First-principles data

Task: estimate the r2SCAN with HSE06 band edges result for a N atom occupying an O lattice site in Cd3As2O8 (P2_1/c) (Wyckoff position 4e at (0.08, 0.57, 0.67)) (remark: further charges may be stable).
Answer: (2+/3+) thermodynamic transition level above the valence band edge 1.16 eV, (2+/3+) thermodynamic transition level below the conduction band edge 2.34 eV, (0/2+) thermodynamic transition level above the valence band edge 1.52 eV, (0/2+) thermodynamic transition level below the conduction band edge 1.98 eV, (-/0) thermodynamic transition level above the valence band edge 2.09 eV and (-/0) thermodynamic transition level below the conduction band edge 1.42 eV